Calculated properties

Crystal & Case & Functional & Remark & Closest nonbonded contact between adsorbate F and surface O [Å] & Largest change in d(F–F) from the free to the adsorbed molecule [Å] \\
\hline
F2 adsorbed on 4H-SiC(0001), with one OH on each top Si atom & coverage 1.02 per nm², intact & r²SCAN+rVV10 & an idealized termination; at best metastable, as a reacted form is lower in r2SCAN+rVV10 & 2.36 & 0.027 \\